Within PBE+D3(BJ), Mg2ZnCd3SSe5 in P3m1 (remark: doubtful: it includes the strain energy of another functional's geometry) is found to have a formation energy referenced to the P3m1 phases of Mg2Zn4SSe5 and Mg2Cd4SSe5 of 20.32 meV/atom.